Calculated properties

r2SCAN gives Lu₂MgSiO₆ (space group P2₁/c) a net magnetization of 0.0 μ_B/atom. r2SCAN gives NaMnFeO4 (space group Pmmn) a ΔEf of -1.9 eV per atom. r²SCAN+rVV10 gives InGaS3 (space group Pnnm) a net magnetization of 0.0 μ_B/atom. r2SCAN gives rock-salt LaN (space group Fm-3m) a modulus of rigidity (G) of 72 GPa and a Young's modulus E of 183 GPa. r2SCAN predicts that Y₃Pd₅ (space group Cmcm) has a crystallographic density Dx of 8.44 g/cm³, an E_hull (compound itself excluded from the hull) of -12 meV atom⁻¹, an E_coh per atom of 5.04 eV per atom and a Fermi-level density of states of 0.35 per eV per atom. r2SCAN predicts that TiRuOsAl (space group F4̄3m) has a mean atomic volume of 14 A^3/atom. r2SCAN predicts that the LiCa₂Ge₃(111) surface (space group Fmmm) (remark: on (111), with the saddle 0.23 eV below the gas) has an activation barrier Ea for dissociative adsorption of NH₃(g) calculated with the r2SCAN functional of 0.00 eV. derived from HSE06, and from the study of self-trapping (r²SCAN+rVV10, with the carrier's self-interaction removed), with any spin-orbit correction gives MgV₂Si₂₁O₄₈ (space group C2) a theoretical Eg (incl. any SOC shift) − STH level depth of 1.62 eV.